Calculated properties

| Compound | Symmetry | System | Method | Result |
|---|---|---|---|---|
| Sr3Ge2N2 | P21/m | - | r2SCAN+rVV10, from the Fermi surface | direction-averaged plasma frequency 2.31 eV |
| Ga5Te6Cl3 | No. 6 | - | r2SCAN+rVV10 | formation enthalpy -0.65 eV per atom |
| TlReO4 | No. 62 | - | HSE06 | theoretical Eg^dir 4.59 eV |
| ZrS3 | No. 11 | temperature: 300 | Boltzmann equation in r2SCAN+rVV10 | average lattice thermal conductivity at room temperature from the Boltzmann transport equation with r2SCAN 12.35 W m-1 K-1; lowest principal lattice thermal conductivity at room temperature from the phonon Boltzmann equation with r2SCAN force constants 1.83 W m-1 K-1; ratio of the largest to the smallest principal lattice thermal conductivity at room temperature in r2SCAN with van der Waals interactions 12.7; average frequency-normalised phonon broadening at room temperature from r2SCAN including dispersion interactions 1.1 %; proportion of κL due to wave-like phonon tunnelling at room temperature (Boltzmann equation, r2SCAN) 1 % |
| Pb2InI5 | No. 156 | - | HSE06 with spin-orbit coupling | fraction of the valence-band-edge spin texture along a single axis (HSE06) 50 %; HSE06 spin splitting at the valence band maximum 84 meV; Rashba parameter at the valence band maximum (HSE06) 0.52 eV Å; overall uniaxial spin fraction at the valence band maximum in HSE06 50 %; HSE06 VBM valley splitting 0.000 meV |
| K2OsO2Cl4 | No. 139 | - | rev-vdW-DF2 | formation enthalpy -1.44 eV per atom |
| YZn2Al6P8 | No. 156 | - | r2SCAN | total magnetic moment per atom 0.00 μB per atom |
| Mg2ScSbO6 | R3 | - | r2SCAN | volume 11.1 A^3/atom |